Simulation summary

crystal; space group; case; functional; remark; result
Ga-Zn-O in the amorphous phase (Ga:Zn at. ratio 5:1); -; "O atom (bonded to 3 Ga; 2.78 Å from the defect) (the lower in coupling of 2 such) at an O vacancy holding one H (charge +1; as H on metal; the missing O was bonded to 2 Ga and 1 Zn; nearest metals Ga at 1.9 Å, Ga at 2.0 Å, Ga at 3.2 Å, Ga at 3.3 Å and Zn at 3.5 Å)"; r2SCAN; "such values missed their lab check; a learned potential made the glass"; "nuclear quadrupole coupling constant C_Q of ¹⁷O 3.61 MHz; quadrupolar asymmetry parameter ηQ 0.79"
aqueous [RuOF4(HF)]; -; distorted octahedral, triplet; ωB97M-V/SMD//B3LYP-D4 with no outer waters; -; "highest occupied molecular orbital (HOMO) energy -12.017 eV; LUMO energy level (E_LUMO, potentially a diffuse state) -3.882 eV; solvation energy from a continuum solvent model -36.1 kJ mol⁻¹; dipole moment 2.57 D"
reaction Sc(MeCp)2* → Sc(MeCp)* + (MeCp)* on Al/Sc-terminated Al3Sc(111); -; -; r²SCAN+rVV10//rev-vdW-DF2; "the same calculation in rev-vdW-DF2 missed its lab check; DFT didn't follow the whole path"; Ea from the adsorbed reactant 0.64 eV
Langmuir–Hinshelwood step ZnCl(a) + H(a) → Zn(a) + HCl(a) on the (0001) face of Co; -; -; optB88-vdW//rev-vdW-DF2; "the same calculation in rev-vdW-DF2 missed its lab check; probably too high; only an estimate, as no saddle converged"; Ea relative to separately adsorbed reactants 1.72 eV
reaction IrO(cod)* → Ir(cod)* + O* on Ir(111); -; cod: 1,5-cyclooctadiene; optB88-vdW//rev-vdW-DF2; this method puts whole depositions too far uphill; energy change of the surface reaction, each species adsorbed on its own -0.27 eV
rhombohedral NbLiO3; R3c, #161; S_O center, atoms exchanged with reservoirs of the pure elements; r²SCAN with HSE06 band edges; not checked against measurements; "defect formation energy at mid-gap 4.06 eV; favoured charge state with the Fermi energy at the middle of the band gap 2 e"
Ni(CO) adsorbed on Ni(111); -; -; RPBE//rev-vdW-DF2; the same calculation in rev-vdW-DF2 missed its lab check; formation energy referenced to solid Ni and gas-phase CH4, H2O and H2 2.44 eV
Mo(110), with half a layer of O in threefold hollows (2×1); -; "O atom (in O4Ru; bonded to Ru, and to 2 Mo of the surface) of reacted RuO4 (split into O3Ru (on Mo) and O (on Mo)), coverage 0.89 per nm²"; r²SCAN ΔSCF on r²SCAN+rVV10 geometries; "not checked against measurements; other products may be lower"; "ΔBE(O 1s) vs. O bonded to Ru in RuO4(g) (adsorbate-free surface work function Φ added) -4.13 eV; O 1s initial-state shift vs. Ru-bound O in RuO4(g), adsorbate-free surface work function added -1.12 eV; final-state effect on the O 1s core-electron binding energy shift from O bonded to Ru in gaseous RuO4, with energy scales aligned by adding the adsorbate-free surface's work function -3.01 eV"
diamond (C); -; H_i center, net spin moment: 0 μB for charge +1, 1 μB for charge 0; HISS; "from an extrapolated curve; such barriers missed their lab check, and real ones can be far lower"; classical barrier for electron capture at charge state +1 (configuration-coordinate diagram) 0.74 eV
gas-phase dissociative electron attachment e⁻ + ZnEt(iBu) → ZnEt + iBu⁻; -; -; PBE0-D3(BJ)//ωB97X-D3(BJ); not checked against measurements; 0 K thermochemical threshold energy 2.85 eV
amorphous MoO3 slab with a surface OH density of 4.1 per nm², modeling the native oxide on molybdenum; -; reaction O-H* + Ru(C6H6)(chd) → O-Ru(C6H6)(chd·H)* (Ru(C6H6)(chd) = (benzene)(1,3-cyclohexadiene)ruthenium), lateral cell area: 1.46 nm²; HSE06-D3(BJ)//r²SCAN+rVV10; "r2SCAN+rVV10 missed its lab check on barriers; a lower path may exist; from a constrained structure, not a true saddle; its electronic state is in doubt; one patch of a glass that a learned potential made"; "ΔE‡ (from the adsorbed state) 1.55 eV; transition-state energy relative to the separated reactants -0.09 eV"
α-cristobalite SiO2(101) surface with 4.9 single silanol groups per nm²; -; "band of the umbrella of CH3 bonded to Si (mixed with the rock of CH3 bonded to N; 2 modes per cell) at the reacting site after the step O-H* + SiMe2(NMe2)2 → O-SiMe2(NMe2)* + HNMe2, lateral cell size 1.6 nm²"; r²SCAN+rVV10; the product may have lower forms; relative contribution of the named vibration to the band 64 %
octafluorocyclobutane adsorbed on bare Ru(0001); -; coverage 0.99 per nm², intact; rev-vdW-DF2; the same calculation in r2SCAN+rVV10 missed its lab check; adsorption energy (negative if bound) -0.28 eV
Sc-substituted wurtzite GaN (37.5% cation-site substitution); -; stress-free, Ga30Sc18N48 SQS supercell, one configuration; PBEsol; -; "a-axis lattice parameter 3.314 Å; c 5.191 Å"
V_Te + V_Te (adjacent, same plane) in freestanding 1L WTe2 (2H phase); -; -; rev-vdW-DF2; not checked against measurements; pairing energy (positive means attraction) for neutral defects 0.07 eV
the gas-phase ion-pair formation e⁻ + Ru(allyl)Br → Ru(allyl)⁺ + Br⁻ + e⁻; -; -; PBE0-D3(BJ)//ωB97X-D3(BJ); not checked against measurements; 0 K thermochemical threshold energy 6.92 eV